[r²SCAN+rVV10] hydroxylated α-cristobalite SiO2(101) (single silanols, 4.9 OH/nm²), band of the C-C stretch of CH3 bonded to C (mixed with the antisymmetric N-C stretch of CH2 bonded to C and N; the highest in wavenumber of 3 such; one mode per cell) at the reacting site after the step O-H* + SiMe3(NEt2) → O-SiMe2(NEt2)* + CH4, cell covering 1.6 square nanometres (remark: not checked against measurements; the product may have lower forms): integrated IR absorption intensity per cell, polarised along the surface normal = 0.5 km/mol